DFT results

* diffusion of the pair of substitutional Cl and a vacancy on Si sites along the (112)[1-10] symmetric tilt grain boundary in C11b WSi2: RPBE (remark: not checked against measurements) defect segregation energy, E$_{seg}$, from the WSi$_{2}$ bulk to the boundary (negative for attraction) -2.23 eV